First-principles data

r²SCAN run on Σ73 (661)[1-10] symmetric tilt grain boundary in fcc Cu (remark: this method missed its lab check; may include another fault beside the boundary) finished: grain-boundary energy γ_GB = 0.697 J/m^2, excess volume per unit area = 0.21 Å